Calculated properties

Task: estimate the r2SCAN result for the (101) marcasite-type RuAs₂ surface.
Answer: electron work function 4.85 eV

Task: estimate the r2SCAN result for the (310) surface of Th5Ge4S (I4/m).
Answer: electron work function 3.43 eV